DFT results

cubic perovskite BaPbO3 was studied in DFT-LDA (remark: doubtful), where its density of states within about 0.2 eV of the Fermi energy equals 0.145 states/eV per atom.
Within r2SCAN meta-GGA, Ag5CdSn2 [Pmm2] (-1% uniaxial deformation along [100]) is found to have a density of states within about 0.2 eV of the Fermi energy of 0.222 states/eV per atom.
Within DFT-LDA, Pt3SSe5 [P3m1] is found to have a density of states within about 0.2 eV of the Fermi energy of 0.234 states/eV per atom.
Zn3Sn2Se2Te3 [I4mm] (under 2 GPa pressure) was studied in DFT (PBE), where its density of states within about 0.2 eV of the Fermi energy equals 0.256 states/eV per atom.
Ti2NbCu3 [P3m1] (under 15 GPa pressure) was studied in RPBE, where its density of states within about 0.2 eV of the Fermi energy equals 0.954 states/eV per atom.
Within DFT (PBE), K5Ag3 [P3m1] is found to have a density of states within about 0.2 eV of the Fermi energy of 0.514 states/eV per atom.
Within r2SCAN meta-GGA, Sc2Ru3Ni3C2 [P-4m2] is found to have a density of states within about 0.2 eV of the Fermi energy of 0.613 states/eV per atom.
Ta2W2CN [P2/m] (-1.5% uniaxial deformation along [100]) was studied in r2SCAN meta-GGA, where its density of states within about 0.2 eV of the Fermi energy equals 0.412 states/eV per atom, its strain energy Es equals 2.638 meV/atom and its uniaxial stress (tension positive) equals -4.486 GPa.
Within DFT (PBEsol), Li4Au2AgAl [R-3m] is found to have a density of states within about 0.2 eV of the Fermi energy of 0.317 states/eV per atom.
Within WC, rock-salt ZrN [Fm-3m] (+1% uniaxial deformation along [111]) is found to have a density of states within about 0.2 eV of the Fermi energy of 0.326 states/eV per atom and an average electron speed at the Fermi level of 10.29 10⁵ m/s.
ScGaGe [P63/mmc] was studied in DFT (PBEsol), where its density of states within about 0.2 eV of the Fermi energy equals 0.547 states/eV per atom.
Within vdW-DF-C09, PtPdNi2Ge4 [Pm] (-1% uniaxial deformation along [001]) is found to have a density of states within about 0.2 eV of the Fermi energy of 0.299 states/eV per atom.
Within WC, PtCu6 [R-3m] is found to have a density of states within about 0.2 eV of the Fermi energy of 0.333 states/eV per atom.
Li2TlSe2 [I4/mmm] was studied in TPSS, where its density of states within about 0.2 eV of the Fermi energy equals 0.504 states/eV per atom.
Nb2AgCu3 [P3m1] was studied in optB86b-vdW, where its density of states within about 0.2 eV of the Fermi energy equals 0.666 states/eV per atom.
Within DFT-LDA, Zr2TiMoN4 [I-4m2] ((001)-plane biaxial strain: +2%, cell clamped out of plane) is found to have a density of states within about 0.2 eV of the Fermi energy of 0.593 states/eV per atom.
CaMg2 [I4/mmm] was studied in DFT (PBE), where its density of states within about 0.2 eV of the Fermi energy equals 0.550 states/eV per atom.
Within r2SCAN meta-GGA, ThAu2 [P6/mmm] is found to have a density of states within about 0.2 eV of the Fermi energy of 0.562 states/eV per atom and an average electron speed at the Fermi level of 5.175 10⁵ m/s.
Within DFT (PBEsol), ZnIrP2 [R3m] is found to have a density of states within about 0.2 eV of the Fermi energy of 0.402 states/eV per atom and an average electron speed at the Fermi level of 6.144 10⁵ m/s.
Na [Im-3m] was studied in r2SCAN meta-GGA, where its density of states within about 0.2 eV of the Fermi energy equals 0.450 states/eV per atom and its average electron speed at the Fermi level equals 11.10 10⁵ m/s.
Nb2V2CN3 [Cm] was studied in DFT (PBEsol), where its density of states within about 0.2 eV of the Fermi energy equals 0.457 states/eV per atom.
LaH2 [Fm-3m] (on the lattice of LuH2) was studied in WC, where its density of states within about 0.2 eV of the Fermi energy equals 0.229 states/eV per atom and its average electron speed at the Fermi level equals 6.934 10⁵ m/s.
Within r²SCAN+rVV10, NbWTe4 [P-6m2] (+1% uniaxial deformation along [1-100]) is found to have a density of states within about 0.2 eV of the Fermi energy of 0.521 states/eV per atom.
Within DFT (PBE), GeS [P63/mmc] is found to have a density of states within about 0.2 eV of the Fermi energy of 0.093 states/eV per atom.